DFT results

Al9Cu6MgTb2 (No. 191) / r²SCAN / phonon-limited resistivity at 300 K along the best direction in r2SCAN 9.74 μΩ cm / ratio of the highest to the lowest resistivity by direction in r2SCAN 1.86 / phonon-limited resistivity at 77 K by Ziman's formula in r2SCAN 1.98 μΩ cm / rise of the phonon-limited resistivity with temperature at 300 K in r2SCAN 0.376 % per K / Drude lifetime of the electrons at 300 K in r2SCAN 21.1 fs / plasma energy in r2SCAN 4.05 eV